Computed values

A native carbon interstitial (C_i) in 4H-SiC (4H polytype, charge 0, Cs symmetry, local vibrational mode: the 2nd highest of 4, an asymmetric Si-C-Si stretch) was studied in r²SCAN (remark: the ground state's spin is unsure), where its share of the mode's kinetic energy (on the defect's C) equals 0.76, its share of the mode's kinetic energy (on a Si 1.77 Å from the defect's C, the higher in share of 2 such) equals 0.10, its share of the mode's kinetic energy (on a Si 1.77 Å from the defect's C, the lower in share of 2 such) equals 0.10 and its angle of the motion from the c axis (for the defect's C) equals 90 degrees.